DFT results

1. non-crystalline In-Ga oxide of metal composition In:Ga = 1:2, O atom (bonded to 3 Ga; 2.95 Å from the defect) at an O vacancy holding one H (charge +1; as H on metal; the missing O was bonded to 2 In and 2 Ga; nearest metals Ga at 1.9 Å, In at 2.1 Å, In at 2.3 Å, Ga at 2.5 Å and Ga at 3.7 Å): LAK on r²SCAN geometries (remark: such values missed their lab check; a learned potential made the glass; the structure isn't a minimum in HSE06) quadrupole coupling C_Q of ¹⁷O 4.08 MHz
2. amorphous In-Zn oxide (In:Zn = 1:3), O atom (bonded to 1 In and 3 Zn; 3.14 Å from the defect) at interstitial H (charge -1; as a hydroxyl; nearest metals Zn at 2.5 Å, Zn at 2.6 Å, Zn at 2.7 Å, Zn at 2.7 Å and Zn at 2.8 Å): HSE06 on r²SCAN geometries (remark: such values missed their lab check; a learned potential made the glass; it may ionize in a larger cell; metals trap two of the electrons, and in HSE06 such forms are almost never as stable as charge +1; includes a lasting rearrangement of the glass) quadrupole coupling C_Q of ¹⁷O 2.39 MHz